Calculated properties

optB88-vdW//r²SCAN+rVV10 run on clean tungsten (110) surface, reaction [C4H7O]* + Mo(PhEt)2 → [C4H7O]Mo(PhEt)* + PhEt (Mo(PhEt)2 = bis(ethylbenzene)molybdenum) at a full inhibitor layer of butanal (bound by butanal → C4H7O* + ½ H2; 4.0 per nm²), 1.48 nm² supercell (remark: not checked against measurements) finished: reaction energy before product desorption, relative to the separated reactants = 0.37 eV
rev-vdW-DF2//r²SCAN+rVV10 run on otherwise H-passivated 4H-SiC(0001) surface with bilayer-high steps, reaction Cl* + H* → HCl(g) (recombinative desorption) at two neighbouring atoms of a step's edge (C-Cl and C-H), 2.62 nm² surface cell (remark: not checked against measurements) finished: net reaction energy to the desorbed, separated products = 3.14 eV
RPBE//rev-vdW-DF2 run on dissociation of adsorbed HCOO into adsorbed HCO and O on Co(0001) (remark: not checked against measurements) finished: surface reaction energy ΔE, each adsorbate in its own cell = 0.51 eV
r²SCAN+rVV10//rev-vdW-DF2 run on reaction Ni(cyclo[C(CHCH3)CHCHCHCH])(EtCp)* → Ni(EtCp)* + cyclo[C(CHCH3)CHCHCHCH]* on Ni-terminated δ-Ni2Si(100) (axes b < a < c) (remark: this method puts whole depositions too far uphill) finished: surface reaction energy ΔE, each adsorbate in its own cell = -0.23 eV
rev-vdW-DF2//r²SCAN+rVV10 run on methylated amorphous SiO2 with 2.8 × 10¹⁴ Si-CH3/cm² and 1.4 × 10¹⁴ OH/cm² (SiOCH model), reaction O-[C3H9Si]* + Si2Cl6 → O-Si(SiCl3)Cl2* + [C3H9Si]Cl at a full inhibitor layer of (dimethylamino)trimethylsilane (bound by SiMe3(NMe2) + H* → SiC3H9* + C2H7N; 0.7 per nm²), 1.45 nm² supercell (remark: not checked against measurements; one patch of a glass that a learned potential made; the slab may have a lower form) finished: reaction energy before product desorption, relative to the separated reactants = -0.47 eV, net reaction energy with reactants and products at infinite separation = -0.31 eV
r²SCAN+rVV10 run on amorphous HfO2 with 6.7 OH per nm², reaction O-H* + HfI4 → O-HfI3* + HI at a full inhibitor layer of butylphosphonic acid (bound by BuPO3H2 + OH* → PC4H10O3* + H2O; 3.3 per nm²), 1.19 nm² cell (remark: not checked against measurements; one patch of a glass that a learned potential made) finished: net reaction energy with reactants and products at infinite separation = -0.59 eV
optB88-vdW//r²SCAN+rVV10 run on amorphous MoO3 with an OH density of 4.1 nm⁻², as a model of native Mo oxide, reaction O-H* + MoO2Cl2 → O-MoOCl2(OH)*, 1.46 nm² supercell (remark: not checked against measurements; one patch of a glass that a learned potential made) finished: reaction energy from the separated reactants to the adsorbed products, with the surface annealed = -0.36 eV
RPBE//rev-vdW-DF2 run on the reaction SiH3Cl* → SiH2Cl* + H* on Si-terminated NiSi2(111) (remark: not checked against measurements) finished: surface reaction energy ΔE, each adsorbate in its own cell = -0.64 eV
RPBE//rev-vdW-DF2 run on surface dissociation step Si2(ad) → 2 Si(ad) on ruthenium(0001) (remark: not checked against measurements; an adsorbate's atoms are at most weakly bonded to each other) finished: surface reaction energy ΔE, each adsorbate in its own cell = -0.08 eV
optB88-vdW//rev-vdW-DF2 run on amidinate ligand loss (Al(Me-amd)Cl* → AlCl* + Me-amd*) on the Al/Ni termination of NiAl(110), Me-amd: N,N'-dimethylacetamidinate (remark: this method puts whole depositions too far uphill) finished: surface reaction energy ΔE, each adsorbate in its own cell = 0.56 eV
optB88-vdW//rev-vdW-DF2 run on dissociation of adsorbed Al(CH3)2Br into adsorbed Al(CH3)2 and Br on Mo(111) (remark: this method puts whole depositions too far uphill) finished: surface reaction energy ΔE, each adsorbate in its own cell = -0.24 eV
r²SCAN+rVV10//rev-vdW-DF2 run on the reaction Al(N(CH3)2)(Cp)* → Al(N(CH3)2)* + (Cp)* on Al-terminated γ-TiAl(110) (remark: this method puts whole depositions too far uphill; the slab's lower magnetic state isn't used) finished: surface reaction energy ΔE, each adsorbate in its own cell = 0.79 eV
r²SCAN+rVV10//rev-vdW-DF2 run on dissociation of adsorbed SiF3I into adsorbed SiF3 and an adsorbed I atom on Si-terminated IrSi(011) (axes b < a < c) (remark: not checked against measurements) finished: surface reaction energy ΔE, each adsorbate in its own cell = -1.90 eV
rev-vdW-DF2//r²SCAN+rVV10 run on bare TiN(100), reaction MeSO3H → CH3SO2* + HO* (MeSO3H = methanesulfonic acid), 1.16 nm² cell (remark: not checked against measurements) finished: reaction energy before product desorption, relative to the separated reactants = -3.73 eV
r²SCAN+rVV10//rev-vdW-DF2 run on SiClF3_ads → SiClF2_ads + F_ads on silicon-terminated TaSi2(10-12) (remark: not checked against measurements) finished: surface reaction energy ΔE, each adsorbate in its own cell = -0.23 eV
RPBE//rev-vdW-DF2 run on HCHO_ads → HCO_ads + H_ads on aluminum-terminated RuAl(100) (remark: not checked against measurements) finished: surface reaction energy ΔE, each adsorbate in its own cell = 0.73 eV